Calculated properties

Compound	System	Theory	Remark	Result
a free-standing (111) film of 6 cation layers cut from monoclinic (P21/c) ZrO2	bare, doped with 2 La for Zr and 1 O vacancy per 49 Å² cell, dopants in the middle layers	r²SCAN+rVV10	not checked against measurements	mean Δ bond vector, doped vs undoped, cation layer 1 from the surface, symmetrized over both faces 0.10 Å; mean Δ bond vector, doped vs undoped, cation layer 2 from the surface, symmetrized over both faces 0.20 Å; mean Δ bond vector, doped vs undoped, cation layer 3 from the surface, symmetrized over both faces 0.45 Å
isolated slab with 6 metal-atom layers built from bulk ferroelectric Pca21 HfO₂ in the (100) orientation	polarization along c, 1×2 in-plane cell, no adsorbates, 1 Si-for-Hf substitutions per 51 Å² cell, dopants one cation layer below the surface	r²SCAN+rVV10	not checked against measurements; the doped film is only metastable	mean change on doping in the bond vectors of cation layer 1, counted from the face near the dopants 0.36 Å; mean change on doping in the bond vectors of cation layer 2, counted from the face near the dopants 0.53 Å; mean change on doping in the bond vectors of cation layer 3, counted from the face near the dopants 0.24 Å; mean change on doping in the bond vectors of cation layer 4, counted from the face near the dopants 0.12 Å; mean change on doping in the bond vectors of cation layer 5, counted from the face near the dopants 0.07 Å; mean change on doping in the bond vectors of cation layer 6, counted from the face near the dopants 0.04 Å